Simulation summary

Within DFT-r2SCAN, RbAgO2 (Cmcm, #63) is found to have a ΔEf of -0.77 eV atom⁻¹.
Within r²SCAN+U, cubic spinel CaFe2O4 is found to have a ΔEf of -2.11 eV atom⁻¹. In the lab, CaFe2O4 (Pnma) shows a formation enthalpy of -1476.5 kJ/mol (298 K).
SrReN3 (P2_1/c, #14) was studied in r²SCAN+rVV10, where its ΔEf equals -0.69 eV atom⁻¹.
YAgSb2 (P4/nmm, #129) was studied in DFT-r2SCAN, where its ΔEf equals -0.70 eV atom⁻¹.
Sr4BiO7 (P2_1, #4) was studied in DFT-r2SCAN, where its ΔEf equals -2.34 eV atom⁻¹.
Within DFT-HSE06, BeSnAsP (Cc) is found to have a ΔEf of -0.27 eV atom⁻¹.
Mg2GeO4 (Pnma) was studied in r²SCAN+rVV10, where its ΔEf equals -2.60 eV atom⁻¹.
Ga2SiTe (I-42d, #122) was studied in r²SCANh, where its ΔEf equals -0.22 eV atom⁻¹.
Within r²SCAN+U, CoO2 (C2/m, #12) is found to have a ΔEf of -0.86 eV atom⁻¹.
SrGa2As2 (P2/m, #10) was studied in r²SCAN+rVV10, where its ΔEf equals -0.79 eV atom⁻¹.
n = 3 Ruddlesden-Popper Ca4Ti3O10 was studied in r²SCAN+rVV10, where its ΔEf equals -3.48 eV atom⁻¹. When Ca4Ti3O10 (Pbca) is measured, the formation enthalpy is -5664.7 kJ/mol (298 K).
Within DFT-HSE06, Ba2Cu2ZrS5 (C2/m, #12) is found to have a ΔEf of -1.63 eV atom⁻¹.
PbMg2O4 (Pbam, #55) was studied in DFT-r2SCAN, where its ΔEf equals -2.00 eV atom⁻¹.
FeIrO4 (Cmmm) was studied in r²SCAN+U, where its ΔEf equals -1.26 eV atom⁻¹.
Within DFT-r2SCAN, PrGeO (R-3m) is found to have a ΔEf of -2.26 eV atom⁻¹.
Ca6Bi3O (Cmc2_1, #36) was studied in r²SCAN+rVV10, where its ΔEf equals -1.35 eV atom⁻¹.
Within DFT-PBEsol, CsCu4Se3 (P4/mmm, #123) is found to have a ΔEf of -0.36 eV atom⁻¹.
Y3Cu5 (Cmcm, #63) was studied in DFT-r2SCAN, where its ΔEf equals -0.24 eV atom⁻¹.
Sc5Pt2Bi (I4/mcm, #140) was studied in DFT-r2SCAN, where its ΔEf equals -0.96 eV atom⁻¹.
Hf2SiN (P6_3/mmc, #194) was studied in DFT-r2SCAN, where its ΔEf equals -1.18 eV atom⁻¹.
alpha-PdBi2 (C2/m) was studied in r²SCAN+rVV10, where its ΔEf equals -0.21 eV atom⁻¹.
Within DFT-r2SCAN, L12 TiZn3 is found to have a ΔEf of -0.23 eV atom⁻¹.
Within DFT-HSE06, ScNb3O9 (P21/m) is found to have a ΔEf of -2.87 eV atom⁻¹.
Within r²SCAN+U, Na2Ni3(PO4)2(OH)2 (C2/m, #12) is found to have a ΔEf of -1.94 eV atom⁻¹.
Within DFT-r2SCAN, Li2Cu3Ge (R-3m, #166) is found to have a ΔEf of -0.17 eV atom⁻¹.
Zn2SnGeSb4 (I-4, #82) was studied in HSEsol, where its ΔEf equals -0.07 eV atom⁻¹.
Cu2ZnGeSe2S2 (Pmn2_1, #31) was studied in r²SCANh, where its ΔEf equals -0.55 eV atom⁻¹.
CuIn2AsTe2 (Cc, #9) was studied in r²SCAN+rVV10, where its ΔEf equals -0.33 eV atom⁻¹.
Within DFT-r2SCAN, SrMg3GeN4 (Cm, #8) is found to have a ΔEf of -0.84 eV atom⁻¹.
TlZn3GaO6 (R3m, #160) was studied in DFT-r2SCAN, where its ΔEf equals -1.53 eV atom⁻¹.
LiHgPO4 (Pnma, #62) was studied in r²SCANh, where its ΔEf equals -1.92 eV atom⁻¹.
Within r²SCAN+U, CrTiSbO6 (P4_2nm, #102) is found to have a ΔEf of -2.43 eV atom⁻¹.